Computed values

At the TASK level, B6As5Sb [Pm] (remark: doubtful) shows an electron effective mass of 0.28 m_e.

At the DFT (PBEsol) level, double perovskite NbLaCa2O6 (+1% uniaxial strain along [001]) shows an electron effective mass of 1.12 m_e.

According to r2SCAN+D4, monoclinic C6Cl2N2S4 [P2_1/c, monoclinic] (+2.4% biaxial strain in the (001) plane, other dimensions held) has an electron effective mass of 1.67 m_e.

According to DFT (PBEsol), hexagonal InRbAsH [P6_3mc, hexagonal] has an electron effective mass of 0.07 m_e.

According to r2SCAN+D3(BJ), alpha-carbon tetrafluoride (at 2 GPa) has an electron effective mass of 0.65 m_e.

At the GAM level, CdBr2 [I-42d] shows an electron effective mass of 0.37 m_e.

According to r2SCAN+D3(BJ), rhombohedral C3I3N3 [R-3c, rhombohedral] (at 3 GPa) has an electron effective mass of 0.92 m_e.

At the r2SCAN+rVV10 level, InSbSSe2 [P3m1] shows an electron effective mass of 0.17 m_e.

As measured, Nb2O5 (α) has an electron mass of 4 m_e (oxygen-deficient, n-type, Seebeck effect). At the HSE06+D3 level, triclinic niobium(V) oxide [P-1, triclinic] shows an electron effective mass of 1.00 m_e.

According to mBJ, InTaP2O8 [C2/m] (remark: doubtful) has an electron effective mass of 1.61 m_e.

At the PBEsol+D3(BJ) level, Al4Se4BrClI2 [P1] (on the lattice of Al4Te4BrClI2) (remark: doubtful) shows an electron effective mass of 0.59 m_e.

At the r2SCAN meta-GGA level, NaICl2 [P63/mmc] shows an electron effective mass of 0.60 m_e.